First-principles data

Compound & Symmetry & System & Method & Remark & Result \\
\hline
UCu₂P₂O₁₀ & C2/m & - & HSE06 & doubtful & theoretical largest eigenvalue gap in the neighborhood of the Fermi level 3.819 eV \\
kyanite (Al₂SiO₅) & - & point defect Cd(Al) (site 2 of 4), 1 in 8 & r²SCAN & doubtful & energy of substitution 8.16 eV \\
Pb₅S₄Te (100) & Immm & 8.5 Å film & HSE06 & - & theoretical bandgap energy 1.21 eV \\
Ba₂Pt₂Au₂BiAsSb₂ & Pm & - & r²SCAN & - & density ρ 10.47 g/cm3; avg. NN distance r_NN 2.810 Å; lattice parameter along the a axis 4.876 Å; cell parameter along the b axis 4.812 Å; c lattice constant 10.73 Å; conventional unit-cell parameter β 90.47 deg \\
Ca₂PbI₆ (calcium lead iodide) & P-31m & sheet, 2 layers & vdW-DF3-opt1 & - & direction-averaged hole mass m_h (harmonic mean) 2.602 m₀ \\
intermetallic BaIn₃Bi₂ (110) & C2/m & 5.3 Å film & GGA-PBEsol & - & avg. NN distance r_NN 3.056 Å; film thickness measured between the outermost atomic centers 5.177 Å; shortest interatomic distance 2.880 Å \\
Ga₂BP₃ (010) & Cm & 5.4 Å film & r²SCAN & doubtful & WF 5.72 eV \\
Zr₃Se₂Te₄ & P-3m1 & point defect V(Zr)⁰ (next to 6 Se), 36-atom cell & r²SCAN+D3(BJ) & - & N(E) within ~0.4 eV of E_F 0.394 states/eV per atom \\
intermetallic NbCo₂Cu & Fm-3m & - & vdW-DF2 & - & N(E) within ~0.2 eV of E_F 0.397 states/eV per atom; average Fermi velocity 3.426 10⁵ m/s \\
intermetallic TaRhNiZn (100) & I-4m2 & 7.7 Å film & HSE06 & - & WF 4.59 eV \\
Pd3Sb2 & Ibam & - & MACE-MPA-0 (machine-learned potential) & - & V/N 19.4 Å³/atom \\
alpha-cristobalite SiO₂ & - & point defect Pt(Si), 1 in 8 & rVV10 & doubtful: it includes the strain energy of another functional's geometry & energy of substitution 9.32 eV \\
SrRuPF (100) & P4/nmm & 10.0 Å film & r²SCAN & - & WF 3.52 eV \\
intermetallic TaTiCu₃Ga & Amm2 & - & HSE06 & - & theoretical bandgap energy 0.00 eV \\
CaZn3Ga & I4mm & (100) surface, 6.3 Å film & GGA-PBEsol & - & WF 3.73 eV \\
MnVSb₂O₈ (100) & Cmmm & 9.7 Å film & r²SCAN+rVV10 & - & N(E) within ~0.2 eV of E_F 0.220 states/eV per atom; degree of spin polarisation around E_F 95.39 %; maximum local spin moment 3.181 μ_B \\